1. fluorinated wurtzite ZnO(0001), with 5.6 bridging F per nm², surface Zn atom (bonded to 3 O and F; 1.2 Å below the adsorbate-free surface's top heavy atom; one of 4 alike) beside reacted acetic acid (split into C2H3O2 (on Zn) and H (on F)), areal coverage of 0.92 per square nanometer: PBEsol ΔSCF on r2SCAN+rVV10 geometries (remark: its lab check passed, but had no case like this; the slab has an unscreened polarization field; the slab's own field lowers the top's lines by roughly 0.2 eV against the substrate's; other products may be lower) binding energy offset of the zinc 2p3/2 photoemission peak from the substrate's own peak 0.40 eV